Compound  Space group  Method  Result
FeSi2  Cmce  r²SCAN  electrons per atom (filled shells, Fe 3d) 7.2; band centre from the valence band top (filled shells, Fe 3d) -1.83 eV; electrons per atom (filled shells, Si 3p) 2.8; band centre from the valence band top (filled shells, Si 3p) -4.71 eV
BeMnPaO<sub>5</sub> (beryllium manganese protactinium oxide)  C2/c, #15  r²SCAN+U  electrons per atom (filled shells, O 2p) 4.8; band centre from the valence band top (filled shells, O 2p) -2.51 eV
Fr<sub>2</sub>Sn(NH<sub>2</sub>)<sub>6</sub>  P-3, #147  r²SCAN  electrons per atom (filled shells, H 1s) 0.4; band centre from the valence band top (filled shells, H 1s) -5.86 eV
Fr<sub>2</sub>CuCr<sub>4</sub>O<sub>14</sub>·2H<sub>2</sub>O  P-1, #2  r²SCAN+U  electrons per atom (filled shells, Cu 3d) 9.1; band centre from the valence band top (filled shells, Cu 3d) -2.93 eV; electrons per atom (filled shells, Cr 3d) 3.9; band centre from the valence band top (filled shells, Cr 3d) -3.58 eV; electrons per atom (filled shells, O 2p) 4.7; band centre from the valence band top (filled shells, O 2p) -2.32 eV
V<sub>3</sub>WSe<sub>8</sub> (vanadium tungsten selenide)  Cm, #8  r²SCAN+rVV10  electrons per atom (filled shells, V 3d) 3.8; band centre from the valence band top (filled shells, V 3d) -2.02 eV; electrons per atom (filled shells, W 5d) 4.9; band centre from the valence band top (filled shells, W 5d) -3.03 eV; electrons per atom (filled shells, Se 4p) 4.3; band centre from the valence band top (filled shells, Se 4p) -3.07 eV
CaPtAgGa2  P4/nmm  r²SCAN  electrons per atom (filled shells, Pt 5d) 9.1; band centre from the Fermi level (filled shells, Pt 5d) -3.70 eV; electrons per atom (filled shells, Ag 4d) 9.8; band centre from the Fermi level (filled shells, Ag 4d) -5.20 eV; electrons per atom (filled shells, Ga 4s) 1.4; band centre from the Fermi level (filled shells, Ga 4s) -6.59 eV
Cs<sub>4</sub>AgI<sub>2</sub>Cl  P2/m, #10  r²SCAN+rVV10  electrons per atom (filled shells, Cl 3p) 5.8; band centre from the valence band top (filled shells, Cl 3p) -2.89 eV
Sc-Mg-Ni-Ru compound ScMgNiRu  F-43m, #216  r²SCAN  electrons per atom (filled shells, Sc 3d) 1.9; band centre from the Fermi level (filled shells, Sc 3d) -2.00 eV; electrons per atom (filled shells, Ni 3d) 8.9; band centre from the Fermi level (filled shells, Ni 3d) -1.64 eV; electrons per atom (filled shells, Ru 4d) 7.9; band centre from the Fermi level (filled shells, Ru 4d) -1.58 eV
K3Mg2MnF9  P-3m1  r²SCAN+U  electrons per atom (filled shells, K 3p) 6.0; band centre from the valence band top (filled shells, K 3p) -12.27 eV; electrons per atom (filled shells, Mn 3d) 5.1; band centre from the valence band top (filled shells, Mn 3d) -1.66 eV; electrons per atom (filled shells, F 2p) 5.8; band centre from the valence band top (filled shells, F 2p) -4.08 eV
Ba-Mg-Ag compound Ba<sub>2</sub>Mg<sub>6</sub>Ag<sub>3</sub>  P-62m, #189  r²SCAN  electrons per atom (filled shells, Ba 5p) 6.0; band centre from the Fermi level (filled shells, Ba 5p) -14.07 eV; electrons per atom (filled shells, Ag 4d) 9.9; band centre from the Fermi level (filled shells, Ag 4d) -5.11 eV
Tl<sub>3</sub>BiSc<sub>2</sub>Se<sub>6</sub> (thallium bismuth scandium selenide)  C2/m, #12  r²SCAN+rVV10  electrons per atom (filled shells, Tl 6s) 1.9; band centre from the valence band top (filled shells, Tl 6s) -5.24 eV; electrons per atom (filled shells, Tl 6p) 1.0; electrons per atom (filled shells, Bi 6s) 2.0; band centre from the valence band top (filled shells, Bi 6s) -10.89 eV; electrons per atom (filled shells, Bi 6p) 2.3
Ba<sub>2</sub>HfZrN<sub>4</sub> (barium hafnium zirconium nitride)  P4mm, #99  r²SCAN  electrons per atom (filled shells, Ba 5p) 5.9; band centre from the valence band top (filled shells, Ba 5p) -12.24 eV; electrons per atom (filled shells, Hf 5d) 2.2; band centre from the valence band top (filled shells, Hf 5d) -2.68 eV; electrons per atom (filled shells, Zr 4d) 2.3; band centre from the valence band top (filled shells, Zr 4d) -2.66 eV